K4NiPdTe4 (space group C2/m, monoclinic) was studied in DFT (r2SCAN), where its electron effective mass m* equals 0.42 m_e.
A 2D form of scandium oxybromide (space group Pmmn, orthorhombic) (2 layers) was studied in DFT (LDA), where its electron effective mass m* equals 0.99 m_e.
Within MS0, Fr3KBr2Cl2 (space group Cmmm, orthorhombic) is found to have an electron effective mass m* of 0.39 m_e.
Ac4Cu3AgO4SeS3 (space group Cm, monoclinic) was studied in DFT (r2SCAN), where its electron effective mass m* equals 0.28 m_e.
Within HISS, Cs2CaI4 (space group I4/mmm, tetragonal) is found to have an electron effective mass m* of 0.35 m_e.
Within HSE06+D3(BJ), Hf2Zr2SnS10 (space group C2/m, monoclinic) is found to have an electron effective mass m* of 0.61 m_e.
Within rVV10, a sheet of BiSeI (space group P21/m) (2 layers) is found to have an electron effective mass m* of 0.19 m_e.
Within OFR2, Rb2LiAs (space group Cmcm, orthorhombic) is found to have an electron effective mass m* of 0.18 m_e.
Within r²SCAN+SOC, Cs4BeP2 (space group R-3m, rhombohedral) is found to have an electron effective mass m* of 0.38 m_e.
AlGaTe5 (space group I-4, tetragonal) was studied in DFT (LDA), where its electron effective mass m* equals 0.19 m_e.
LiAlSiGeO6 (space group P2, monoclinic) was studied in DFT-PBEsol, where its electron effective mass m* equals 0.52 m_e.
A 2D form of ZrSnPtS6 (space group Cm, monoclinic) (2 layers) was studied in rVV10, where its electron effective mass m* equals 1.56 m_e.
As measured, Nb2O5 (phase not stated) has an electron mass of 3 m_e (density-of-states). niobia (space group Pmmn, orthorhombic) was studied in r²SCAN+D3(BJ), where its electron effective mass m* equals 0.67 m_e.
MgZnSe2 (space group Pmc21) was studied in WC, where its electron effective mass m* equals 0.14 m_e.
NaAgF2 (space group R-3m) was studied in DFT (r2SCAN), where its electron effective mass m* equals 0.98 m_e.
CdHgZnS3 (space group C2) was studied in DFT (r2SCAN), where its electron effective mass m* equals 0.22 m_e.
YInV2O8 (space group I-4m2, tetragonal) was studied in TM, where its electron effective mass m* equals 1.75 m_e.
Within BEEF-vdW, BaSr3Hf2Se8 (space group Pm, monoclinic) is found to have an electron effective mass m* of 0.65 m_e.
Within DFT-PBEsol, Ba4HfZrO8 (space group Cmmm) (remark: doubtful) is found to have an electron effective mass m* of 0.51 m_e.
CsMgP (space group P4/nmm, tetragonal) was studied in hybrid DFT (HSE06), where its electron effective mass m* equals 0.41 m_e.
Pb4MgSe4S (space group I4, tetragonal) was studied in DFT-PBEsol, where its electron effective mass m* equals 0.20 m_e.
Cs2InCrI3Cl3 (space group Fmm2, orthorhombic) was studied in DFT (r2SCAN), where its electron effective mass m* equals 0.25 m_e.
Cu2CdGeSTe3 (space group Cm, monoclinic) was studied in DFT (r2SCAN) (remark: doubtful: the gap is so narrow that the bands may be inverted), where its electron effective mass m* equals 0.21 m_e.
InGa3Al2N6 (space group P31m, trigonal) was studied in MVS, where its electron effective mass m* equals 0.23 m_e.